Simulation summary

Crystal, Space group, Case, Functional, Remark, Formation energy [eV/atom], experiment
magnesium orthostannate, #12, -, LDA, -, -2.62, -
B1 hafnium nitride, -, -, revTPSS, -, -1.87, formation enthalpy = -88.24 kcal/mol (cubic)
KBrI₆, #12, -, PBEsol, -, -0.65, -
SrAsF, #63, -, HSE06, doubtful: it includes the strain energy of another functional's geometry, -2.42, -
Y₂SbTe, #227, -, OFR2, doubtful: it includes the strain energy of another functional's geometry, -1.42, -
MgIr2Sn2, Pmmn, -, HSE06, doubtful: it includes the strain energy of another functional's geometry, -0.44, -
TaRh5, Cmmm, -, HSE06, -, -0.53, -
osmium germanide Os₃Ge, #194, -, r2SCAN, -, 0.55, -
VSeSN3Cl2, P-1, -, LAK, doubtful: it includes the strain energy of another functional's geometry, -0.36, -
HfSn₂SiO₈, #25, -, r2SCAN, -, -2.52, -
Ba3Mg2Cu2As4, P-3m1, -, SevenNet-l3i5+D3(BJ) (machine-learned potential), -, -0.84, -
Mg₂GeSn₃O₆, #8, -, r2SCAN+D3(BJ), doubtful: it includes the strain energy of another functional's geometry, -1.77, -
strontium nickel platinum oxide Sr₂NiPtO₆, #164, -, mBEEF, -, -1.84, -
intermetallic VAu, #221, -, LDA, -, 0.20, -
SrCu2Ga2, P4/nmm, -, r2SCAN, -, -0.31, -
chromium aluminum carbide Cr₅Al₂C₃, #166, -, PBEsol, -, -0.17, -
GaAl₄N₂As₃, #119, -, SCAN, doubtful: it includes the strain energy of another functional's geometry, -0.62, -
zirconium nickel gold silicide ZrNiAuSi₂, #119, -, TM, -, -0.63, -
calcium indium silver telluride Ca₂InAgTe₄, #10, -, PET-MAD-S 1.6 (machine-learned potential), -, -1.01, -
Ga₂AlB₂P₅, #160, "ordering with R3m symmetry, 36% of pairs unlike", PBEsol, -, -0.20, -
Sn4GaS8, F-43m, -, HSE06, -, -0.34, -
Ba2TiOS3, Immm, -, PBEsol, -, -2.18, -
francium potassium scandium chloride Fr₂KScCl₆, #225, -, SCAN, -, -2.40, -
cesium sodium zirconium selenide Cs₂Na₂ZrSe₄, #21, -, HSE06, -, -1.41, -